DFT results

At the r2SCAN meta-GGA level, Ir2SnSb (Pmmn) shows a shear modulus μ of 67 GPa and an E of 179 GPa.
According to r2SCAN meta-GGA, V4Mn2CoSi (R-3m) has a total magnetic moment per atom of 0.10 μB per atom.
At the r2SCAN meta-GGA level, the (111) facet of half-Heusler ZrIrSb (remark: may be polar) shows a surface energy of 1.79 J/m².
According to r2SCAN meta-GGA, Ag3 In1 K2 (Pmma) has a formation energy of -0.08 eV/atom.
According to r2SCAN meta-GGA, Nb3 O6 Y1 (P6322) has a ρ_calc of 6.03 g cm⁻³, an energy above the convex hull of competing phases of -25 meV per atom and a cohesion energy of 7.04 eV/atom.
According to r2SCAN meta-GGA, Al2 Be1 Ga2 O7 (P21) has a total magnetic moment per atom of 0.00 μB per atom.
According to r²SCAN+rVV10, IrAsSe (P21) has a total magnetic moment per atom of 0.00 μB per atom.
At the r2SCAN meta-GGA level, LiMgOF (P4/nmm) shows a total magnetic moment per atom of 0.00 μB per atom.